crystal & case & method & remark & result \\
\hline
amorphous Al2O3 with 7.2 OH per nm² & reaction MoCl5 → MoCl4* + Cl* at a full inhibitor layer of benzotriazole (bound by benzotriazole + OH* → C6H4N3* + H2O; 3.6 per nm²), less one molecule per cell,, 1.11 nm² cell, gas at 10 Pa & transition-state theory on r2SCAN+rVV10 & not checked against measurements; a product has no bond to the surface, and might desorb; an unconfirmed saddle; one patch of a glass that a learned potential made; other bonds change too; the product can fall back, so it assumes a further step that takes 1 s; the slab has a lower form; with estimated vibrations & log₁₀ of the net reaction rate per surface site (s⁻¹) at 250 °C, side reactions ignored 2.3; log₁₀ of the net reaction rate per surface site (s⁻¹) at 400 °C, side reactions ignored -0.1; log₁₀ of the net reaction rate per surface site (s⁻¹) at 550 °C, side reactions ignored -2.6 \\
methylated amorphous SiO2 (a model of SiOCH), with 2.8 Si-CH3 and 1.4 OH per nm² & reaction C-H* + RuO4 → C-(RuO4·H)* at a full inhibitor layer of (dimethylamino)dimethyl(octyl)silane (bound by SiMe2(nOct)(NMe2) + H* → SiC10H23* + C2H7N; 0.7 per nm²), 1.45 nm² cell, gas at 10 Pa & transition-state theory on r2SCAN+rVV10 & not checked against measurements; an unconfirmed saddle; one patch of a glass that a learned potential made; the product can fall back, so it assumes a further step that takes 1 s; the slab may have a lower form; with estimated vibrations & log₁₀ of the net reaction rate per surface site (s⁻¹) at 150 °C, side reactions ignored -8.4; log₁₀ of the net reaction rate per surface site (s⁻¹) at 250 °C, side reactions ignored -6.8; log₁₀ of the net reaction rate per surface site (s⁻¹) at 350 °C, side reactions ignored -6.5 \\
non-crystalline Si3N4 with 4.3 surface NH2 and 4.3 surface NH per square nanometer & reaction N-H* + Ru(cymene)(chd) → N-Ru(cymene)(chd·H)* (Ru(cymene)(chd) = (1,3-cyclohexadiene)(p-cymene)ruthenium), 1.16 nm² surface unit cell, gas-phase pressure of 10 Pa & transition-state theory on ωB97M-V//r2SCAN+rVV10 & r2SCAN+rVV10 missed its lab check on sticking probabilities; a lower path may exist; crowded by its periodic images; its edge-sharing tetrahedra may be unusually reactive; one patch of a glass that a learned potential made; the product can fall back, so it assumes a further step that takes 1 s; the slab has a lower form & log₁₀ of the net reaction rate per surface site (s⁻¹) at 150 °C, side reactions ignored -15.2; log₁₀ of the net reaction rate per surface site (s⁻¹) at 250 °C, side reactions ignored -15.2; log₁₀ of the net reaction rate per surface site (s⁻¹) at 350 °C, side reactions ignored -15.1; log₁₀ of the net reaction rate per surface site (s⁻¹) at 450 °C, side reactions ignored -15.1 \\
amorphous HfO2 with 6.7 OH per 100 Å² of surface & reaction [C4H9O3P]H* + MoCl5 → [C4H9O3P]MoCl4* + HCl at a full inhibitor layer of butylphosphonic acid (bound by BuPO3H2 + OH* → PC4H10O3* + H2O; 3.3 per nm²), less one molecule per cell,, 1.19 nm² surface unit cell, gas-phase pressure of 10 Pa & transition-state theory on r2SCAN+rVV10 & not checked against measurements; from a constrained structure, not a true saddle; one patch of a glass that a learned potential made; the true top may be higher; with estimated vibrations & log₁₀ of the net reaction rate per surface site (s⁻¹) at 250 °C, side reactions ignored -6.0; log₁₀ of the net reaction rate per surface site (s⁻¹) at 400 °C, side reactions ignored -5.1; log₁₀ of the net reaction rate per surface site (s⁻¹) at 550 °C, side reactions ignored -4.5 \\
Cu native-oxide surrogate, Cu2O(100) with 5.6 bridging OH per square nanometer & reaction C6H11O* + H* → C6H12O at a full inhibitor layer of 3-hexyne (bound by hexyne + H* → C6H11*; 2.8 per nm²), A = 1.43 nm² per cell & transition-state theory on HSE06-D3(BJ)//r2SCAN+rVV10 & r2SCAN+rVV10 missed its lab check on layers' densities and losses & log₁₀ of the net reaction rate per surface site (s⁻¹) at 150 °C, side reactions ignored -17.0; log₁₀ of the net reaction rate per surface site (s⁻¹) at 250 °C, side reactions ignored -10.0; log₁₀ of the net reaction rate per surface site (s⁻¹) at 350 °C, side reactions ignored -5.4; log₁₀ of the net reaction rate per surface site (s⁻¹) at 450 °C, side reactions ignored -2.0 \\
bare (110) face of tungsten & reaction [CH3S]* + MoCl5 → Cl* + [CH3S]MoCl4* at a full inhibitor layer of methanethiol (bound by MeSH → CH3S* + ½ H2; 8.1 per nm²), 1.48 nm² surface unit cell, gas-phase pressure of 10 Pa & transition-state theory on rev-vdW-DF2//r2SCAN+rVV10 & not checked against measurements; a lower path may exist; a product has no bond to the surface, and might desorb; each molecule is taken to wait as the bound ion; from a constrained structure, not a true saddle; the adsorbed precursor is ionized, so this holds only at about one per cell; with estimated vibrations & log₁₀ of the net reaction rate per surface site (s⁻¹) at 250 °C, side reactions ignored -14.8; log₁₀ of the net reaction rate per surface site (s⁻¹) at 400 °C, side reactions ignored -9.2; log₁₀ of the net reaction rate per surface site (s⁻¹) at 550 °C, side reactions ignored -7.6 \\
2×1-reconstructed Si(100) with both atoms of each dimer terminated by one H apiece & reaction Si-H* + Si2H6 → Si-SiH3* + SiH4, 1.18 nm² surface unit cell, gas-phase pressure of 10 Pa & transition-state theory on r2SCAN+rVV10 & this method missed its lab check on sticking probabilities & log₁₀ of the net reaction rate per surface site (s⁻¹) at 150 °C, side reactions ignored -21.1; log₁₀ of the net reaction rate per surface site (s⁻¹) at 250 °C, side reactions ignored -16.9; log₁₀ of the net reaction rate per surface site (s⁻¹) at 350 °C, side reactions ignored -14.0; log₁₀ of the net reaction rate per surface site (s⁻¹) at 450 °C, side reactions ignored -11.9 \\
bare (111) face of copper & reaction Hf(NMe2)4 → Hf(NMe2)3* + NMe2* (Hf(NMe2)4 = tetrakis(dimethylamido)hafnium) at a full inhibitor layer of butylamine (bound by BuNH2 → C4H10N* + ½ H2; 6.1 per nm²), 1.48 nm² surface unit cell, gas-phase pressure of 10 Pa & transition-state theory on rev-vdW-DF2//r2SCAN+rVV10 & not checked against measurements; a surface atom is drawn up, over an unknown barrier; from a constrained structure, not a true saddle; its electronic state is in doubt; the final products' energy is unknown; with estimated vibrations & log₁₀ of the net reaction rate per surface site (s⁻¹) at 150 °C, side reactions ignored -45.7; log₁₀ of the net reaction rate per surface site (s⁻¹) at 250 °C, side reactions ignored -38.0; log₁₀ of the net reaction rate per surface site (s⁻¹) at 350 °C, side reactions ignored -32.7 \\
bare Ru(0001) & reaction HfCl4 → HfCl3* + Cl* at a full inhibitor layer of ethanol (bound by EtOH → C2H5O* + ½ H2; 5.7 per nm²), 1.57 nm² cell, gas at 10 Pa & transition-state theory on rev-vdW-DF2//r2SCAN+rVV10 & not checked against measurements; a higher saddle may lie on the way; from a constrained structure, not a true saddle; the inhibitors move aside, over an unknown barrier; the top may be a constrained point on the way into the layer; with estimated vibrations & log₁₀ of the net reaction rate per surface site (s⁻¹) at 150 °C, side reactions ignored -5.5; log₁₀ of the net reaction rate per surface site (s⁻¹) at 250 °C, side reactions ignored -4.6; log₁₀ of the net reaction rate per surface site (s⁻¹) at 350 °C, side reactions ignored -3.9 \\
amorphous Ta2O5 with 4.7 OH per 100 Å² of surface & reaction O-H* + Ru(EtCp)(NC4H4) → O-Ru(EtCp)* + pyrrole (Ru(EtCp)(NC4H4) = (ethylcyclopentadienyl)(pyrrolyl)ruthenium), 1.27 nm² surface unit cell, gas-phase pressure of 10 Pa & transition-state theory on optB88-vdW//r2SCAN+rVV10 & r2SCAN+rVV10 missed its lab check on sticking probabilities; a lower path may exist; one patch of a glass that a learned potential made; the slab has a lower form & log₁₀ of the net reaction rate per surface site (s⁻¹) at 150 °C, side reactions ignored -4.1; log₁₀ of the net reaction rate per surface site (s⁻¹) at 250 °C, side reactions ignored 0.0; log₁₀ of the net reaction rate per surface site (s⁻¹) at 350 °C, side reactions ignored 2.7; log₁₀ of the net reaction rate per surface site (s⁻¹) at 450 °C, side reactions ignored 3.6 \\
bare (100) face of TiN & reaction Ru(EtCp)2 → C14H17Ru* + H* (by C-H scission, on the surface's metal atoms; Ru(EtCp)2 = bis(ethylcyclopentadienyl)ruthenium) at a full inhibitor layer of hexanethiol (bound by HexSH → C6H13S* + ½ H2; 5.6 per nm²), 1.78 nm² surface unit cell, gas-phase pressure of 10 Pa & transition-state theory on optB88-vdW//r2SCAN+rVV10 & not checked against measurements; from a constrained structure, not a true saddle; its electronic state is in doubt; the final products' energy is unknown; with estimated vibrations & log₁₀ of the net reaction rate per surface site (s⁻¹) at 150 °C, side reactions ignored -76.5; log₁₀ of the net reaction rate per surface site (s⁻¹) at 250 °C, side reactions ignored -62.1; log₁₀ of the net reaction rate per surface site (s⁻¹) at 350 °C, side reactions ignored -52.2 \\
amorphous TiO2 with 4.1 OH per 100 Å² of surface & reaction C6H6N* + H2 → aniline + H* at a full inhibitor layer of aniline (bound by aniline + OH* → C6H6N* + H2O; 2.7 per nm²), 1.46 nm² surface unit cell, gas-phase pressure of 10 Pa & transition-state theory on HSE06-D3(BJ)//r2SCAN+rVV10 & r2SCAN+rVV10 missed its lab check on layers' densities and losses; one patch of a glass that a learned potential made & log₁₀ of the net reaction rate per surface site (s⁻¹) at 150 °C, side reactions ignored -11.0; log₁₀ of the net reaction rate per surface site (s⁻¹) at 250 °C, side reactions ignored -7.8; log₁₀ of the net reaction rate per surface site (s⁻¹) at 350 °C, side reactions ignored -6.1; log₁₀ of the net reaction rate per surface site (s⁻¹) at 450 °C, side reactions ignored -4.9 \\
bare (110) face of molybdenum & reaction [C4H9O3P]H* + HfCl4 → [C4H9O3P]HfCl3* + HCl at a full inhibitor layer of butylphosphonic acid (bound by BuPO3H2 → PC4H10O3* + ½ H2; 5.9 per nm²), 1.54 nm² surface unit cell, gas-phase pressure of 10 Pa & transition-state theory on optB88-vdW//r2SCAN+rVV10 & not checked against measurements; from a constrained structure, not a true saddle; the final products' energy is unknown; with estimated vibrations & log₁₀ of the net reaction rate per surface site (s⁻¹) at 150 °C, side reactions ignored -50.2; log₁₀ of the net reaction rate per surface site (s⁻¹) at 250 °C, side reactions ignored -40.6; log₁₀ of the net reaction rate per surface site (s⁻¹) at 350 °C, side reactions ignored -34.1 \\
amorphous Si2N2O with 1.7 NH2, 3.4 OH and 3.4 NH per nm² & reaction N-H* + PH3 → N-PH2* + H2, 1.18 nm² cell, gas at 10 Pa & transition-state theory on optB88-vdW//r2SCAN+rVV10 & r2SCAN+rVV10 missed its lab check on sticking probabilities; its edge-sharing tetrahedra may be unusually reactive; one patch of a glass that a learned potential made; the slab has a lower form & log₁₀ of the net reaction rate per surface site (s⁻¹) at 150 °C, side reactions ignored -22.4; log₁₀ of the net reaction rate per surface site (s⁻¹) at 250 °C, side reactions ignored -18.2; log₁₀ of the net reaction rate per surface site (s⁻¹) at 350 °C, side reactions ignored -15.2; log₁₀ of the net reaction rate per surface site (s⁻¹) at 450 °C, side reactions ignored -13.1 \\
AlN(0001) with every outermost Al atom capped, 75% by NH2 and 25% by NH3 & reaction N-H* + HfCp(OMe)3 → N-Hf(OMe)3* + CpH (HfCp(OMe)3 = (cyclopentadienyl)trimethoxohafnium), 1.00 nm² surface unit cell, gas-phase pressure of 10 Pa & transition-state theory on HSE06-D3(BJ)//r2SCAN+rVV10 & r2SCAN+rVV10 missed its lab check on sticking probabilities; a lower path may exist; the polar slab has an unscreened field; with estimated vibrations & log₁₀ of the net reaction rate per surface site (s⁻¹) at 150 °C, side reactions ignored -17.9; log₁₀ of the net reaction rate per surface site (s⁻¹) at 250 °C, side reactions ignored -15.5; log₁₀ of the net reaction rate per surface site (s⁻¹) at 350 °C, side reactions ignored -13.9; log₁₀ of the net reaction rate per surface site (s⁻¹) at 450 °C, side reactions ignored -12.7 \\